Calculated properties

## monoclinic Fe3P4O14 (space group P2_1/c)
r2SCAN+U, with PBEsol+U's ε∞ results
static permittivity: 9.3

## tetragonal V2ZrCaO8 (space group I-4m2)
r2SCAN results
static permittivity: 15.5

## LaCu3Se3 (space group P-31m)
HSE06 results
static permittivity: 14.8

## monoclinic sodium indium double tungstate (space group P2/c)
HSE06 results
static permittivity: 11.9

## hexagonal WFe2Ba3O9 (space group P6_3mc)
r2SCAN+U, with HSE06's ε∞ results
static permittivity: 26.9

## hexagonal dysprosium indate (space group P6_3cm)
r2SCAN+rVV10 results
static permittivity: 12.5

## triclinic In3CdAsTe4 (space group P1)
r2SCAN+rVV10 results
static permittivity: 12.3

## hexagonal Nb2Sr4O9 (space group P6_3/m)
r2SCANh results
static permittivity: 17.0

## rhombohedral BiAlB2O6 (space group R-3)
r2SCAN results
static permittivity: 16.8

## tetragonal AlInSb2 (space group P-4m2)
r2SCAN+rVV10 results
static permittivity: 13.7

## chalcopyrite CdSnP2 (space group I-42d)
r2SCANh results
static permittivity: 12.5
measured: static permittivity 11.8 (chalcopyrite, 300 K, unpolarized, infrared)

## rhombohedral aluminium monoxycarbide (space group R-3m)
r2SCAN results
static permittivity: 14.5

## rhombohedral Gd6TeO12 (space group R-3)
r2SCAN, with HSE06's ε∞ results
static permittivity: 14.9

## orthorhombic trizinc divanadate (space group Cmce)
r2SCAN0 results
static permittivity: 12.7

## β-MgMoO4 (space group C2/m)
r2SCAN results
static permittivity: 7.1
measured: static permittivity 7.07 (ceramic, microwave frequency)

## rhombohedral magnesium hafnate (space group R-3)
PBE0 results
static permittivity: 13.8